{"formula": "Ge3Si", "sg": "P-4m2", "case": "carriers: holes, level: full, length: 16, thickness: 5, oxide: 1, gates: 2, supply: 0.7, off: -8", "xc": "PBEsol, with HSE06's band energies", "remark": "with a gap too narrow to bar tunnelling", "subthreshold swing of the p-type transistor [mV per decade]": 69, "drain-induced barrier lowering of the p-type transistor [mV/V]": 51}